First-principles data

formula  space group  system  theory  remark  isotropic ¹⁷⁵Lu hyperfine coupling a [MHz]  axial ¹⁷⁵Lu hyperfine coupling b (A∥ = a + 2b) [MHz]
monoclinic HfO2  P21/c  Al on Hf's site next to Lu on Hf's site, charge -1, spin 1/2, about C1 symmetry, nucleus: Lu with 7 O at 2.13 to 2.57 Å, part of the defect, 2.57 Å from the atom with the most spin  r2SCAN on HSE06 geometries  this charge is never the stable one; the isotropic part lacks core polarization  43.6  10.6